Simulation summary

Crystal	Space group	System	Method	Remark	Average volume per atom [Å3/atom]
TlCuTiSe3	P21/m	-	DFT (r2SCAN)	-	23
AlAsMgSe	R3m, No. 160	-	DFT (r2SCAN)	-	24
CIn2S	I-42d, No. 122	-	DFT (r2SCAN)	-	21
Sc5Si4	C2/m, No. 12	-	PET-MAD-S 1.6 (machine-learned potential)	-	19
Ir3MoSi5	P3m1, No. 156	-	DFT (r2SCAN)	-	16
GaIn3S2Te2	F222, No. 22	6 GPa	DFT (r2SCAN)	doubtful: the k-mesh, or the interpolation on it, may be too coarse	24
Co2Ga4NiY	R-3m, No. 166	-1% axial strain in the [0001] direction	hybrid DFT (HSE06)	-	15
As4Zr3	I-43d, No. 220	-	PET-OMat-S (machine-learned potential)	-	20